First-principles data

V_O–H complex near the m-HfO2(001)/a-SiO2 interface, 0.2 Å into the monoclinic HfO2 from interface 1 by TASK (remark: one site in one model; a metastable level in HSE06; the passivant doesn't stay bonded at the defect; the defect moves or rebonds away from this site; includes a wider rearrangement of the stack; its depth differs with its charge; the same calculation in HSE06 missed its lab check) => transition level above valence band of monoclinic HfO2 (+2/+1) 2.12 eV